DFT results

With r²SCAN, we obtain for Ir₃Ga (P4/mmm) a ρ × λ parallel to the c axis of 10.04 10⁻¹⁶ Ω m².
Calculations on ScSe (P63mc) with GGA-PBEsol (remark: doubtful: two programs disagree under PBEsol) yield a ρ × λ parallel to the c axis of 16.46 10⁻¹⁶ Ω m².
With r²SCAN, we obtain for La₂PtZnSi₂ (P6̄m2) (remark: doubtful: two programs disagree under PBEsol) a ρ × λ parallel to the c axis of 37.95 10⁻¹⁶ Ω m².
With GGA-PBEsol, we obtain for BaAlAgGe₂ (I4̄m2) (at the lattice parameters of BaMgAgGe₂) a ρ × λ parallel to the c axis of 20.56 10⁻¹⁶ Ω m².